DFT results

α-quartz SiO2 (space group P3221, #154), carbon interstitial, net spin 1 μB at charge +1 and 0 μB at charge 0 by DFT (r2SCAN) (remark: one charge is never the lowest (negative U); the same atoms are lower as another defect; such values missed their lab check) → E(q = +1, Req of q = 0) − E(q = +1, Req of q = +1) 1.10 eV, Huang-Rhys parameter for charge state +1, from the relaxed geometry of charge state 0 17, effective phonon energy ħΩ in charge state +1, along the +1/0 configuration coordinate 53 meV, E(q = 0, Req of q = +1) − E(q = 0, Req of q = 0) 1.25 eV, Huang-Rhys parameter for charge state 0, from the relaxed geometry of charge state +1 18, effective phonon energy ħΩ in charge state 0, along the +1/0 configuration coordinate 60 meV
α-GaN, nitrogen monovacancy, net spin 0 μB at charge +1 and 1 μB at charge 0 by DFT (r2SCAN) (remark: one charge would lose its carrier to a band; such values missed their lab check) → E(q = +1, Req of q = 0) − E(q = +1, Req of q = +1) 0.73 eV, Huang-Rhys parameter for charge state +1, from the relaxed geometry of charge state 0 26, effective phonon energy ħΩ in charge state +1, along the +1/0 configuration coordinate 24 meV, effective phonon energy ħΩ in charge state 0, along the +1/0 configuration coordinate 24 meV, 0 K emission peak width (FWHM) for capture of a VBM hole by the 0 charge state 0.39 eV
m-HfO2, vacancy–tin defect pair (V_O–Sn_Hf), on the O site with 3 Hf neighbours at a mean 2.08 Å, net spin 0 μB at charge 0 and 1 μB at charge -1 by DFT (r2SCAN) (remark: from an extrapolated curve; such values missed their lab check) → E(q = -1, Req of q = 0) − E(q = -1, Req of q = -1) 0.89 eV, Huang-Rhys parameter for charge state -1, from the relaxed geometry of charge state 0 29
β-Si3N4, zinc at the silicon position, net spin 2 μB at charge 0 and 1 μB at charge -1 by DD-r²SCAN (remark: from an extrapolated curve; such values missed their lab check) → E(q = 0, Req of q = -1) − E(q = 0, Req of q = 0) 0.72 eV, Huang-Rhys parameter for charge state 0, from the relaxed geometry of charge state -1 11